Computed values

crystal, space group, case, method, remark, result
InGaZnO4, P2/m, "Li on Zn's site next to Li on Zn's site, Ga and Zn ordered in rows, charge -1, spin 1/2, about Cs symmetry, nucleus: Ga with 4 O at 1.84 to 1.86 Å, 2.64 Å from the atom with the most spin", PBEsol on HSE06 geometries, the isotropic part lacks core polarization, isotropic hyperfine parameter a(⁶⁹Ga) -27.2 MHz; Ga-69 dipolar hyperfine constant A_dip (A∥ = A_iso + 2A_dip) -0.09 MHz
amorphous In-Ga-Zn oxide (In:Ga:Zn = 2:3:1), -, "O atom (bonded to 2 Ga and 1 Zn at 1.83 to 1.97 Å), defect-free, quenched sample 4", HSE06 on r2SCAN geometries, such values missed their lab check; a learned potential made the glass, ¹⁷O quadrupole coupling constant (C_Q) 4.44 MHz
alpha-Al2O3, R-3c, "C on O's site next to C on O's site, charge +1, spin 1/2, about C1 symmetry, nucleus: Al with 5 O at 1.84 to 2.02 Å and 1 C at 2.10 Å, 3.0 Å from the atom with the most spin", HSE06, the isotropic part lacks core polarization, smallest-magnitude principal component of A(²⁷Al) 151 MHz; aluminum-27 A-tensor principal value ranked second by magnitude 151 MHz; principal ²⁷Al hyperfine coupling of largest magnitude 185 MHz
HF-mediated Si–O bond scission in the SiO2 model cluster SiF3-OSi(OH)3 in water, -, "6 extra explicit H2O, [etchant] = 1 M, associative pathway", LC-ωPBE-D3(BJ)/SMD//B3LYP-D4, this method missed its lab check, "overall free-energy barrier ΔG‡ (25 °C, largest climb from the reactants or any earlier minimum) 29.7 kJ mol⁻¹; log10(k_Eyring/s⁻¹) per bond at 25 °C with 1 mol/L etchant 7.6"